GGA-PBEsol gives Cu1 Fe1 Se2 in P3m1 (+1.5% biaxial strain in the (0001) plane) an average DOS within approximately ±0.2 eV of the Fermi level of 1.067 states/eV per atom, an avg. Fermi velocity vF of 1.829 10⁵ m/s, a spin polarization ratio near the Fermi energy of -39.42 % and a highest spin moment of any atom of 3.105 μ_B.
GGA-PBEsol gives rock-salt ScS in Fm-3m an average DOS within approximately ±0.2 eV of the Fermi level of 0.505 states/eV per atom, an avg. Fermi velocity vF of 7.530 10⁵ m/s, a Voigt–Reuss–Hill shear modulus of 59.09 GPa, a Hill-averaged Young's modulus of 150.7 GPa, a single-crystal elastic constant C11 of 273.3 GPa and a single-crystal elastic constant C12 of 31.01 GPa.
r²SCAN+rVV10 gives Cu1 Ni2 Sn1 in Pmm2 (on the lattice of Ag2CuSn) an average DOS within approximately ±0.2 eV of the Fermi level of 0.878 states/eV per atom.
GFN1-xTB (tight binding) gives a freestanding sheet of Nb1 S1 Se1 an average DOS within approximately ±0.2 eV of the Fermi level of 1.535 states/eV per atom and an average in-plane Young's modulus of the sheet of 37.86 N/m.
DFT-LDA gives In4 N1 P2 Sb1 in R3m an average DOS within approximately ±0.2 eV of the Fermi level of 0.108 states/eV per atom.
DFT-LDA predicts that WC-type NbN in P-6m2 has an average DOS within approximately ±0.2 eV of the Fermi level of 0.124 states/eV per atom and an energy relative to wurtzite of -462.8 meV per atom.
rev-vdW-DF2 predicts that VSnS2Se2 in P3m1 (remark: doubtful) has an average DOS within approximately ±0.2 eV of the Fermi level of 0.279 states/eV per atom and a spin polarization ratio near the Fermi energy of 66.42 %.
AM05 gives In1 Sc1 Se1 Te2 in P2/m an average DOS within approximately ±0.2 eV of the Fermi level of 0.485 states/eV per atom.